Within HSE, an interstitial nitrogen atom in wurtzite ZnO in P6₃mc (0 charge state, S = 1/2, symmetry close to Cs) is found to have a summed spin population Σρ(N) of 0.75 electrons, a summed spin population Σρ(O) of 0.21 electrons and a summed spin population Σρ(Zn) of 0.04 electrons.
A substitutional nitrogen impurity at the oxygen site next to a substitutional titanium impurity at the zirconium site in monoclinic ZrO₂ in P2₁/c (defect charge +2, S = 1/2, O position (3 × Zr, d_avg = 2.09 Å), ~C1 point symmetry) was studied in DD-PBE0 on HSE06 geometries, where its summed spin population Σρ(N) equals 0.78 electrons, its summed spin population Σρ(O) equals 0.24 electrons, its summed spin population Σρ(Ti) equals -0.03 electrons and its summed spin population Σρ(Zr) equals 0.02 electrons.